DFT results

According to HSE06, CaBaGe in Pnma, No. 62 has a calculated E_g (direct) of 0.67 eV. According to HSE06, In2Mg2Se4S in P-3m1, No. 164 has a calculated E_g (direct) of 1.62 eV. At the HSE06 level, FeCdO4 in P2/c, No. 13 shows a calculated E_g (direct) of 1.47 eV. According to HSE06, Ca5Sb2Te2 in C2/m, No. 12 has a calculated E_g (direct) of 1.12 eV. At the HSE06 level, AlRbF4 in P4/mbm, No. 127 shows a calculated E_g (direct) of 9.80 eV. At the HSE06 level, ZnCu2Sr2O2S2 in I4/mmm, No. 139 shows a calculated E_g (direct) of 2.37 eV, a mass density of 5.39 g/cc and an E_compound − E_competing phases of 58 meV atom⁻¹. At the HSE06 level, Ag3NSeO3 in R3c, No. 161 shows a calculated E_g (direct) of 1.97 eV and a calculated SOC-corrected band gap of 1.80 eV. According to HSE06, SnHgCuAgS4 in I-4, No. 82 has a calculated E_g (direct) of 0.83 eV, a calculated SOC-corrected band gap of 0.81 eV, a mass density of 5.55 g/cc and an E_compound − E_competing phases of 4 meV atom⁻¹.